We ran MS2 on GaNb2SnSb2 in #115 and found that its calculated band gap is 0.00 eV.